DFT results

We ran DFT-PBEsol on Co2VTa3 in Fmm2 and found that its mean density of states in a window of roughly ±0.4 eV centred on EF is 1.006 states/eV per atom, its largest normal-mode wavenumber at the simulation cell's Brillouin-zone center is 345.4 cm^-1 and its ΔE_mix vs. I4/mcm Ta2Co and I4/mcm V2Co is 30.73 meV per atom.